Calculated properties

Crystal; Space group; Case; Method; Remark; Result; experimental value
ordered Sr₀.₅Ca₀.₅CrO₂; I4/mmm; -; DFT-PBE; not the ground state; theoretical band gap 0.00 eV; -
Sc₃LuLa₄O₁₂; P1̄; -; DFT-PBEsol; -; hole mass (harmonic mean over directions) 1.097 m_e; -
Ge2Al2Te5; P-3m1; -1.2% biaxial strain in the (0001) plane; rev-vdW-DF2; -; strain normal to the (0001) plane 0.945 %; -
ordered In₀.₇₅Ga₀.₂₅Te; I422; under biaxial strain of +3% in the (110) plane, other dimensions fixed; PET-MAD-S 1.6 (machine-learned potential); -; "energy relative to the unstrained cell 9.803 meV/atom; mean in-plane stress, positive in tension 1.512 GPa"; -
rock-salt VC; Fm-3m; -; DFT-PBEsol; -; "density of states within about 0.2 eV of the Fermi level 0.544 states/eV per atom; mean Fermi velocity 4.794 10⁵ m/s; shear modulus (Hill average) 229.9 GPa; Young's modulus (Hill average) 559.6 GPa; elastic constant C11 707.0 GPa; elastic constant C12 140.4 GPa"; shear modulus 163 GPa (polycrystal, 298 K), Young's modulus 422 GPa
ordered W₀.₅Mo₀.₅STe; P6̄m2; (0001) biaxial strain, ε = +1.6%; r2SCAN+rVV10; without LO-TO splitting; top optical phonon 425 cm⁻¹; -
LaLuO3; P3m1; +1% biaxial strain in the (0001) plane; DFT-PBE; -; "lattice constant a 3.823 Å; lattice constant c 17.74 Å; density 8.027 g/cm³; mean distance to the nearest neighbour 2.335 Å; shortest distance from O to its first shell of neighbours 2.174 Å; longest distance from O to its first shell of neighbours 3.145 Å"; -
Mg4CuGaO6; P2/m; -; hybrid DFT (HSE06); -; theoretical band gap 2.12 eV; -
In3AlSb4; Cm; +3% biaxial strain in the (010) plane, other dimensions held; PET-OMat-S+D3(BJ) (machine-learned potential); -; "energy relative to the unstrained cell 17.88 meV/atom; mean in-plane stress, positive in tension 2.672 GPa"; -
In₂ZnTe₄; -; nanosheet; DFT-PBE; doubtful; ionization potential 5.80 eV; -
CoMnTi; Imma; -; SevenNet-0 (machine-learned potential); -; bulk modulus 156 GPa; -
Be₂SbI; P3m1; -; hybrid DFT (HSE06); -; theoretical band gap 0.97 eV; -
AlSc₂N₃; Immm; -; DFT (r2SCAN); -; longest distance from Sc to its first shell of neighbours 2.247 Å; -
GaSc₅YN₇; Cm; (001) biaxial strain, ε = +2.4%; PET-OMAD-S+D3(BJ) (machine-learned potential); -; "energy relative to the unstrained cell 16.09 meV/atom; mean in-plane stress, positive in tension 9.232 GPa"; -
VTiPb₂S₆; Pmm2; (001) biaxial strain, ε = +1.6%; DFT-PBEsol; -; "density of states at the Fermi level 0.285 states/eV per atom; spin polarisation near the Fermi level 83.29 %; largest spin moment on one atom 0.954 μB"; -
eta2-CuAl; -; (001) biaxial strain, ε = -2.4%; PW91; -; density of states within about 0.2 eV of the Fermi level 0.197 states/eV per atom; -